compound  space group  functional  result
orthorhombic CdZnO2  Pmc2_1, no. 26  GGA-PBE  ρ 5.979 g cm⁻³; mean distance to the closest neighbouring atom 2.057 Å; a 3.440 Å; unit cell dimension b 6.072 Å; unit-cell parameter c 5.579 Å; mean interatomic distance between cadmium and its 4 nearest neighbouring atoms 2.229 Å
monoclinic Hg3BiSbS2Cl8  Cm, no. 8  r²SCAN+D3(BJ)  ρ 5.326 g cm⁻³; mean distance to the closest neighbouring atom 2.536 Å; a 12.98 Å; unit cell dimension b 7.443 Å; unit-cell parameter c 9.223 Å; β (conventional cell) 116.4 degrees
rhombohedral LiAgFeNi3O8  R3m, no. 160  GGA-PBEsol  ρ 5.689 g cm⁻³; mean distance to the closest neighbouring atom 1.915 Å; a 5.843 Å; unit-cell parameter c 14.06 Å; mean interatomic distance between lithium and its 4 nearest neighbouring atoms 2.010 Å; mean interatomic distance between silver and its 4 nearest neighbouring atoms 2.081 Å
Hg2AlIn3Se8  C2  GGA-PBEsol  ρ 6.075 g cm⁻³; mean distance to the closest neighbouring atom 2.543 Å; a 8.177 Å; unit cell dimension b 11.47 Å; unit-cell parameter c 8.184 Å; β (conventional cell) 90.06 degrees
tetragonal NaLaHfZrO6  I-4, no. 82  GGA-PBE  ρ 6.394 g cm⁻³; mean distance to the closest neighbouring atom 2.185 Å; a 5.726 Å; unit-cell parameter c 8.359 Å; mean interatomic distance between zirconium and its 6 nearest neighbouring atoms 2.101 Å; mean interatomic distance between hafnium and its 6 nearest neighbouring atoms 2.089 Å
AlIn  P4/mmm  GGA-PBEsol  ρ 5.556 g cm⁻³; mean interatomic distance between indium and its 12 nearest neighbouring atoms 3.111 Å; mean interatomic distance between aluminum and its 12 nearest neighbouring atoms 3.111 Å
monoclinic Sc2TaNbO8  P2, no. 3  GGA-PBE  ρ 5.717 g cm⁻³; mean distance to the closest neighbouring atom 1.959 Å; a 4.837 Å; unit cell dimension b 5.750 Å; unit-cell parameter c 5.137 Å; β (conventional cell) 91.19 degrees
K3Na  Fm-3m  GGA-PBEsol  ρ 0.964 g cm⁻³; mean distance to the closest neighbouring atom 4.282 Å; a 9.889 Å; mean interatomic distance between potassium and its 8 nearest neighbouring atoms 4.282 Å; mean interatomic distance between sodium and its 8 nearest neighbouring atoms 4.282 Å